Calculated properties

thermal ALD of Ir on Ir(100) from IrCp(CO)2, then N2H4, doses: 10 Pa for 2 s then 100 Pa for 10 s, with 5 s purges
functional: a mean-field microkinetic model on optB88-vdW//rev-vdW-DF2 (worse than guessing on published processes)
remark: this model missed its lab check; the precursor already loosens a ligand as it lands; the model has no sink for the precursor's carbon, so any that stays limits growth; no growth of Ir, with solid C favoured; that may be false, as this functional puts deposition too far uphill; a gap in growth may be false, as a full layer can jam in the model
net Ir loading per cycle at T = 200 °C: 0.021 atoms/nm²

thermal ALD of IrSi on Si-terminated IrSi(011) (b < a < c setting) using Ir(acac)3 followed by SiH2Cl2, doses: 10 Pa for 2 s then 100 Pa for 10 s, with 5 s purges, acac: acetylacetonate
functional: a mean-field microkinetic model on RPBE//rev-vdW-DF2 (worse than guessing on published processes)
remark: this model missed its lab check; growth from the precursor alone may be false; the model has no sink for the precursor's carbon, so any that stays limits growth; some by-products' volatility is assumed; no growth of IrSi; that may be false, as this functional puts deposition too far uphill
net Ir loading per cycle at T = 400 °C: 0.00 atoms/nm²
net Si loading per cycle at T = 400 °C: 0.00 atoms/nm²